Computed values

Crystal, System, Functional, Remark, ¹¹⁵In hyperfine tensor average (Axx + Ayy + Azz)/3 [MHz], ¹¹⁵In hyperfine coupling tensor principal component (smallest in magnitude) [MHz], Intermediate-magnitude principal value of the ¹¹⁵In hyperfine tensor [MHz], Strongest principal hyperfine coupling to the indium-115 nucleus [MHz]
underdense amorphous InGaZnO4 of density 4.75 g/cm³, "In atom (neighbours O at 2.07, 2.07, 2.10, 2.13 and 2.30 Å; nearest metal Zn at 2.82 Å; 2.6 Å from the defect) at an O vacancy holding one H (charge 0; as H on metal; the missing O was bonded to 2 In, 1 Ga and 1 Zn; nearest metals Zn at 2.0 Å, Ga at 2.2 Å, In at 2.6 Å, In at 2.9 Å and Ga at 3.2 Å)", r²SCAN, not checked against measurements; a learned potential made the glass; this method's Ga and In couplings were 30 to 70% too small in two measured radicals; the isotropic part lacks core polarization; this form is never the stable one in HSE06, 346, 339, 340, 359